Calculated properties

At the ωB97M-V/SMD//B3LYP-D4 level, the aqueous cleavage of the Ge-O bond of Ge(OH)3-OGe(OH)3 (a cluster model of GeO2) by NH2OH (by its O) (3 further explicit waters, etchant at 1 mol/L, associative path) (remark: this method missed its lab check) shows a free energy of the pre-reaction complex with respect to the isolated reactants at 25 °C of 10.2 kJ/mol, a relative Gibbs energy of TS1 (Ge-O formation, 25 °C, separated reactants taken as zero) of 29.7 kJ/mol, a G_rel of the 1st intermediate (adduct, T = 25 °C, referenced to separated reactants) of 6.6 kJ/mol, a Gibbs energy ΔG of transition state 2 (transfer of hydrogen) relative to the infinitely separated reactants at 25 °C of 52.6 kJ/mol, a second-intermediate free energy referenced to the free reactants (adduct, 25 °C) of 43.4 kJ/mol and a G(TS3, Ge-O breaking) − ΣG(isolated reactants) at 25 °C of 49.6 kJ/mol. According to binary-encounter-Bethe (BEB) theory on Hartree-Fock orbitals with an ωB97M-V threshold, gaseous WEtCl5 (name: pentachloro(ethyl)tungsten) (remark: not checked against measurements; Hartree-Fock's electronic state may differ from DFT's) has a total electron impact ionisation cross-section at 10 eV of 0.00455 Å², a total electron impact ionisation cross-section at 12 eV of 0.294 Å², a total electron impact ionisation cross-section at 15 eV of 2.33 Å², a total electron impact ionisation cross-section at 20 eV of 8.01 Å², a total electron impact ionisation cross-section at 30 eV of 16.0 Å² and a total electron impact ionisation cross-section at 50 eV of 22.7 Å². At the rev-vdW-DF2//r2SCAN+rVV10 level, the reaction H(g) → H(surface) on Pt(111) surface carrying 30.0 adsorbed hydrogen atoms per nm², with no termination before adsorption (0.80 nm² cell) (remark: r2SCAN+rVV10 missed its lab check; a rebuilt layer, which a real surface needn't reach; r2SCAN+rVV10's magnetism here may be an artefact) shows an average ΔE of reaction over the coverage range from zero to the present coverage of -2.61 eV. At the r2SCAN on HSE06 geometries level, Si on Al's site next to a vacancy of Al in alpha-Al2O3 (R-3c) (charge -1, spin 1/2, about C1 symmetry, nucleus: O with 4 Al at 1.86 to 2.01 Å, 2.5 Å from the atom with the most spin) shows an oxygen-17 quadrupole coupling constant (QCC) of -1.14 MHz and a N↑ − N↓ in the atom's Voronoi cell of 0.118 electrons. At the TASK on r2SCAN geometries level, GaN (hexagonal, P63mc) with 2.78% Si occupancy on the N site (1.2×10²¹ cm⁻³) (periodic array of neutral dopants, at the undoped r2SCAN lattice, no spin-orbit coupling) (remark: not checked against measurements) shows a M_tot per dopant of 1 Bohr magnetons, a magnetic moment of the silicon atom of 0.20 Bohr magnetons and a magnetic moment on the neighbours of Si of 0.15 Bohr magnetons. At the LAK on r2SCAN geometries level, an O atom (bonded to 1 In, 1 Ga and 2 Zn at 1.87 to 2.18 Å) in amorphous mixed oxide of indium, gallium and zinc in the atomic proportions 2:1:3 (defect-free, quenched sample 1) (remark: such values missed their lab check; a learned potential made the glass) shows a ¹⁷O QCC (C_Q) of 2.00 MHz. At the r2SCAN+rVV10 level, an Al atom (bonded to 3 C, and to O of the surface) of intact adsorbed AlMe3 on (111) face of TiN with a full O adlayer, one-third H-capped, occupying the positions of the missing next N layer (coverage 1.08 per nm²) (remark: an idealized termination) shows a d(Al–C) of 1.99 angstrom, an interatomic distance of the Al-O bond (adsorbate to substrate) of 1.91 angstrom and a vertical distance above the highest heavy atom of the adsorbate-free surface of 1.9 angstrom. According to HSE06 on r2SCAN geometries, an In atom (bonded to 5 O at 2.10 to 2.21 Å) in am-InGaZnO₄ (defect-free, quenched sample 5) (remark: such values missed their lab check, which had only other elements; a learned potential made the glass) has a ¹¹⁵In NQCC (C_Q) of 131 MHz. According to RPBE ΔSCF on r2SCAN+rVV10 geometries, an N atom (in C6H18N3Sn; bonded to 2 C and Sn; N-C 1.41 to 1.45 Å, N-Sn 2.12 Å) of reacted Sn(NMe2)4 (split into C6H18N3Sn (on Ru) and C2H6N (on Ru)) on Ru(0001), with a quarter layer of O in hcp hollows (2×2) (coverage 0.99 per nm²) (remark: not checked against measurements; other products may be lower) has a vacuum-referenced N 1s binding-energy shift (using the adsorbate-free surface work function) relative to N bonded to 2 C and Sn in gaseous Sn(NMe2)4 of -0.71 eV. At the r2SCAN+rVV10 level, the reaction Al(HCOO)* + F* + HCOOH(g) → Al(HCOO)2* + HF(g) at a top Al atom (originally bonded to 5 F) on amorphous AlF3 (1.39 nm² cell) (remark: not checked against measurements; a state may be metastable; one site of one small amorphous model) shows a ligand-uptake reaction energy of 0.33 eV. According to transition-state theory with Eckart tunneling on r2SCAN-D4//ωB97X-D3(BJ), the gas-phase oxidative-addition pathway from RhCl(CO) + NH₃ to RhH(NH₂)Cl(CO) (remark: the same calculation in ωB97M-V missed its lab check on rates; needs a change of spin, so may be far slower; may be far slower at low pressure) has a log10 of the high-pressure-limit rate constant (cm³ molecule⁻¹ s⁻¹) for the singlet pathway at 100 °C of -12.0, a log10 of the high-pressure-limit rate constant (cm³ molecule⁻¹ s⁻¹) for the singlet pathway at 200 °C of -12.1, a log10 of the high-pressure-limit rate constant (cm³ molecule⁻¹ s⁻¹) for the singlet pathway at 300 °C of -12.2 and a log10 of the high-pressure-limit rate constant (cm³ molecule⁻¹ s⁻¹) for the singlet pathway at 400 °C of -12.2. At the r2SCAN+rVV10 level, 5-layer WSe₂ with AbA BaB AbA BaB AbA stacking (sites lettered from the bottom, anions in capitals) (remark: not checked against measurements) shows an interlayer binding energy per van der Waals gap of 22.53 meV/Å^2, an electrostatic potential of the top vacuum region relative to the bottom one of 0.0 mV and a 2D sheet polarization normal to the plane (positive toward the top) of 0.000 pC/m.